1. γ-O2Se in Pmc21, (001) in-plane biaxial strain of -3%, no out-of-plane cell relaxation: rev-vdW-DF2 (remark: doubtful) CBM effective mass 1.84 m_e
2. Al4CdSb4Te in R3m: DFT-r2SCAN (remark: doubtful) CBM effective mass 0.33 m_e
3. C10H6Tl2F4N4 in C2/m, pressure: 3 GPa: r²SCAN+D3(BJ) CBM effective mass 1.45 m_e
4. orthorhombic tridymite (O2Si) in C2221: DFT-PBEsol CBM effective mass 0.55 m_e; vs experimental value: O2Si (amorphous): electron mass = 0.5 m_e (film, tunnelling effective mass, thermally grown thin oxide, Fowler-Nordheim tunnelling)
5. Al3As2CuS2 in P-4m2: DFT (LDA) CBM effective mass 0.21 m_e
6. HgSe3TeZn3 in R3m: mBEEF CBM effective mass 0.08 m_e
7. NaS in Cmce: DFT-PBEsol (remark: doubtful: it relaxed to a cell whose proportions differ from the given one's by over 8%) CBM effective mass 0.56 m_e
8. Al5Ga3P6Sb2 in Cm: DFT-r2SCAN CBM effective mass 0.21 m_e
9. S5TeZn6 in R3: DFT-PBEsol CBM effective mass 0.16 m_e
10. C10H24P2O4 in C2/m, +2% strain applied along the [001] axis: r²SCAN+D3(BJ) (remark: doubtful) CBM effective mass 1.93 m_e
11. Al5As4Bi in I-4: HLE16 CBM effective mass 0.10 m_e
12. HfPtSe8Sn2 in P2/m: r²SCAN+D3(BJ) CBM effective mass 0.46 m_e